First-principles data

## NiPtGa2 (C2/m, No. 12)
r²SCAN results
C_abs/V of a small sphere in water (400–700 nm): 19 μm²/μm³
C_abs/V of a small sphere in water (700–1350 nm): 6.5 μm²/μm³